compound & space group & functional & magnetic moment per atom [μB per atom] \\
\hline
rhombohedral CaSc₂FeS₆ & R3̄, #148 & WC & 0.19 \\